Sn₂HfF₈ (No. 12) / rev-vdW-DF2 / calculated minimum direct energy gap 4.033 eV
Cs₂GeF₆ (No. 225) / r2SCAN / formation energy -3.02 eV atom⁻¹
ordered Cs₂.₅K₀.₅Sb (No. 187) / r2SCAN / calculated minimum direct energy gap 0.632 eV
Ag₂TeBr₆ (No. 148), R3 order with 33% unlike pairs / SevenNet-l3i5 (machine-learned potential) (remark: doubtful: it includes the strain energy of another functional's geometry) / formation energy -0.29 eV atom⁻¹
Au₂Ni₂SnBi (No. 63) / PBEsol / atomic volume 18.0 Å³ per atom
Pb₅Si₁₀C (No. 156), on the lattice of Sn5Si10C / HSE06 / density of electronic states g(E) within roughly 0.4 eV on either side of the Fermi level 0.199 states/eV per atom
Pb₅MgSe₃Te₃ (No. 156) / GFN1-xTB (tight binding) / Voigt–Reuss–Hill shear modulus 30.16 GPa / E_Hill 80.11 GPa / C11 112.0 GPa / C12 55.96 GPa / C13 66.70 GPa / C33 95.51 GPa
ordered Mg₀.₇₅Hg₀.₂₅S₀.₇₅Se₀.₂₅ (No. 38) / PBEsol / static dielectric constant ε0 9.1